DFT results

| formula | space group | functional | mean atomic volume [Å³ per atom] |
|---|---|---|---|
| orthorhombic Ag1 Ga1 Hg2 Te4 | Pmn2_1, #31 | HSE06+D3 | 31.2 |